Calculated properties

[PBE+D3(BJ)] MnS2 (P-1) (remark: doubtful: the gap is so narrow that the bands may be inverted): directional harmonic mean hole mass ⟨1/mh*⟩⁻¹ = 1.083 m_0
[PBEsol] In3P2Sb (Imm2), (010) surface, 6.4-Å-thick slab: vacuum work function = 4.62 eV
[r²SCAN] NbTa2O6 (P-3m1), (10-10) surface, 6.3-Å-thick slab: E_surf = 0.67 J/m²
[PBE+D3(BJ)] W2MoS3Se3 (Cm), sheet, 1 layer (remark: doubtful): CBM depth below vacuum = 3.84 eV
[PBEsol] Na3Pb2 (Cmmm) (remark: doubtful): density of states within about 0.2 eV of the Fermi energy = 0.302 states/eV per atom
[PET-OMat-S (machine-learned potential)] RuIr (R-3m): formation energy per atom = 0.01 eV/atom
[PBEsol] MoP (P-6m2): formation energy per atom = -0.77 eV/atom
[PBEsol] GaBSb2 (R3m), (11-20) surface, 8.0-Å-thick slab: E_vac − E_VBM = 4.68 eV
[PBE] ZrN (P63/mmc), Hf substituting for Zr, 25% Hf substitution: density of states within about 0.4 eV of the Fermi energy = 0.290 states/eV per atom
[PET-OMat-S (machine-learned potential)] MoRuN2 (P63/mmc): formation energy per atom = -0.01 eV/atom
[PBE] WMoC2S2 (Cm), (010) surface, 5.6-Å-thick slab: density of states within about 0.2 eV of the Fermi energy = 0.473 states/eV per atom
[PBE+D3(BJ)] ScNbPS2 (R3m), two-dimensional (2D) nanosheet, 3-layer slab: mean nearest-neighbour distance = 2.484 angstrom, distance between the outermost atomic planes = 23.64 angstrom, average layer spacing d_avg = 8.768 angstrom
[vdW-DF-C09] LaAu (Cmcm), K substituting for La, 1 out of 12: density of states within about 0.4 eV of the Fermi energy = 0.830 states/eV per atom
[LDA] beta-GaS (P63/mmc): theoretical band gap Eg = 1.36 eV; vs measured: band gap = 2.5 eV
[PBEsol] TaNb3As2P2 (Pmm2): formation energy per atom = -0.89 eV/atom
[PBEsol] RbKCl2 (P4/mmm), (110) surface, 6.3 Å film (remark: doubtful: it includes the strain energy of another functional's geometry): E_surf = 0.10 J/m²